First-principles data

r2SCAN+rVV10 predicts that a surface O atom (bonded to H, and to S of the adsorbate; accepting an H bond from O, donating an H bond to O; 0.7 Å above the adsorbate-free surface's top heavy atom) beside reacted atomic S (turned into HOS (with OH from the slab, on Si)) on alpha-quartz SiO₂(0001) bearing 9.7 geminal silanol groups per square nanometer (θ = 0.70 nm⁻²) (remark: other products may be lower) has a bonded O–H distance of 0.98 Å, a bond length between surface O and adsorbate S of 1.68 Å, a r(H···O) as hydrogen-bond donor of 1.75 Å and an acceptor···H separation in the H bond accepted from O–H of 1.71 Å.

r2SCAN+rVV10 gives a surface O atom (bonded to H and Zr, and to Si of the adsorbate; 0.6 Å above the adsorbate-free surface's top heavy atom) beside intact adsorbed SiH4 on hydroxylated (-111) face of monoclinic-phase ZrO₂ bearing 4.5 bridging OH groups per square nanometer (θ = 0.75 nm⁻²) (remark: a bond of the surface opens) a bonded O–H distance of 0.96 Å, a bonded O–Zr distance of 2.20 Å and a bond length between surface O and adsorbate Si of 1.82 Å.

r2SCAN+rVV10 gives a surface O atom (bonded to H and Hf, and to Ta of the adsorbate; donating an H bond to O; 0.6 Å above the adsorbate-free surface's top heavy atom) beside reacted Ta(NtBu)(NEt2)3 (turned into C16H40N4Ta (with H from the slab, on O)) on hydroxylated monoclinic HfO₂ (-111) facet with 2.3 terminal OH and 2.3 μ-OH groups per nm² (θ = 0.57 nm⁻²) (remark: other products may be lower) a bonded O–H distance of 0.97 Å, a bonded O–Hf distance of 2.15 Å, a bond length between surface O and adsorbate Ta of 2.21 Å and a r(H···O) as hydrogen-bond donor of 1.85 Å.